Simulation summary

[CCSD(T)//ωB97X-D3(BJ)] the gas-phase dissociative electron attachment e⁻ + SiCl(NCO) → SiCl + NCO⁻ (remark: not checked against measurements): 0 K thermochemical threshold energy = 1.14 eV
[r2SCAN meta-GGA] diamond-cubic Ge (Fd-3m), N on Ge's site next to interstitial H, at the measured lattice, charge 0, C3v symmetry, local vibrational mode: the 4th highest of 4, 2-fold degenerate: fractional contribution of the defect's nitrogen atom to the kinetic energy of the mode = 0.86, fraction of the mode's kinetic energy on a Ge atom 2.09 Å from the defect's N atom (largest fraction among 3 such atoms) = 0.03, mode KE fraction on one Ge at 2.09 Å from defect N (2nd highest of 3 values) = 0.03, 3rd highest kinetic energy distribution (KED) fraction among the 3 germanium atoms 2.09 Å from the defect's nitrogen = 0.03, fractional contribution of the defect's hydrogen atom to the kinetic energy of the mode = 0.03
[r2SCAN+rVV10] a-Si₃N₄ slab terminated by NH₂ (4.3 nm⁻²) and NH (4.3 nm⁻²), reaction CF3COOH → O2CCF3* + H* (opening one of the surface's Si-N bonds), in-plane cell area 1.16 nm² (remark: not checked against measurements; its edge-sharing tetrahedra may be unusually reactive; one patch of a glass that a learned potential made; the slab has a lower form): ΔE, separated reactants → adsorbed products = -1.53 eV
[DD-r2SCAN + one-dimensional multiphonon theory with HSE06 coupling] Si, Ta_{Si}, total spin moment of 1 μB in the 0 charge state and 2 μB in the -1 charge state (remark: other routes probably dominate; such values missed their lab check badly, and real capture can be far faster): electron capture cross section by direct multiphonon emission at 300 K for the defect in charge state 0 = 8.5e-24 cm²
[HSE06 hybrid DFT] ZnO, Co_{Zn}, charge +1, spin 2, about Cs symmetry, nucleus: O with 1 Co at 1.89 Å and 3 Zn at 2.02 to 2.03 Å, 1.89 Å from the atom with the most spin, mean of 3 alike: principal component of A(¹⁷O) with the smallest absolute value = -8.81 MHz, ¹⁷O A-tensor eigenvalue of intermediate magnitude = -13.4 MHz, ¹⁷O principal hyperfine coupling constant (largest in magnitude) = -22.2 MHz, A_iso^core(¹⁷O) = 6.63 MHz
[r2SCAN-D4/SMD//B3LYP-D4] Ge–Si bond-breaking step for Ge(OSiH₃)₂(SiH₃)-SiH₃ + HF₂⁻ in aqueous solution (cluster model of the SiGe underlying the native oxide), 3 extra explicit H2O, [etchant] = 1 M, associative alternative to the lowest pathway found (remark: this method missed its lab check; rough, as a constrained structure stands in for a saddle; ωB97M-V's barriers for Ge and SiGe are far above those from measured etch rates): ΔG‡ at 25 °C (maximum rise in G from the reactants or any prior minimum) = 143.9 kJ mol⁻¹
[RPBE on rescaled PBEsol geometries] NiSi₂, (335) slab, fluorite-type, no reconstruction, stepped surface with (111) terraces ending in a full Si-Ni-Si layer, edge termination ranked second in stability by PBEsol at the midpoint of the chemical potential range, minimum coordination number 5 (on Si), 1 extra Si atom per period with respect to the crystal and its terraces (remark: not checked against measurements): surface energy (chemical potentials midway between the pure elements' limits) = 1.16 J/m^2
[PBEsol (partly with r2SCAN force constants) + T-matrix and Boltzmann transport] zincblende BN, Mg_{B}, defect charge +1, spin moment 2 μB, concentration 1·10²⁰ cm⁻³, neglecting scattering by free electrons and holes (remark: the same calculation in r2SCAN missed its lab check on dopants that give free carriers; the defect's scattering is probably a little low; leaves out scattering by the defect's spin or reorientation; rough, as its spin state depends on the k-points): average phonon-defect scattering rate at 3 THz due to force-constant changes only = 0.38 ns⁻¹, average phonon-defect scattering rate at 4 THz due to force-constant changes only = 1.3 ns⁻¹, average phonon-defect scattering rate at 6 THz due to force-constant changes only = 8.9 ns⁻¹, average phonon-defect scattering rate at 8 THz due to force-constant changes only = 49 ns⁻¹, average phonon-defect scattering rate at 12 THz due to force-constant changes only = 230 ns⁻¹, average phonon-defect scattering rate at 16 THz due to force-constant changes only = 120 ns⁻¹
[r2SCAN meta-GGA] ZnO (P63mc) with Br on 6.25% of the O sites (2.6×10²¹ cm⁻³), periodic array of neutral dopants, at the undoped r2SCAN lattice, no spin-orbit coupling (remark: not checked against measurements): Fermi level relative to the conduction band minimum in the rigid-band model of the undoped host with the same number of electrons = 1.769 eV, g(EF) of the undoped host in the rigid-band model at equal electron concentration = 3.3e+21 per eV per cm³
[r2SCAN+rVV10 on rescaled r2SCAN geometries] TiAl₃ (I4/mmm), V_Ti–B complex, B next to 5 Al and 3 Ti, host Al displaced off the lattice sites, including the vacancy's formation, B taken from α-rhombohedral B, removed Ti referred to the pure element (remark: not checked against measurements; a site further from the vacancy may bind it more): E_sol (no ZPE) = 3.57 eV
[r2SCAN meta-GGA] amorphous InGaZnO₄ cooled from the melt at 3 K/ps, O atom (bonded to 1 In, 2 Ga and 1 Zn; 3.76 Å from the defect) at an O vacancy (charge 0; the missing O was bonded to 3 Ga; nearest metals Ga at 1.7 Å, Ga at 1.9 Å, Ga at 2.4 Å, Ga at 2.8 Å and Zn at 3.3 Å) (remark: such values missed their lab check; a learned potential made the glass): ¹⁷O C_Q = -3.58 MHz, quadrupolar asymmetry parameter ηQ = 0.46
[RPBE//rev-vdW-DF2] Rh(C₂H₅)(PF₃)₂* → Rh(C₂H₄)(PF₃)₂* + H* on Al/Rh-terminated RhAl(110) (remark: this method puts whole depositions too far uphill): ΔE_rxn (species adsorbed separately) = -0.27 eV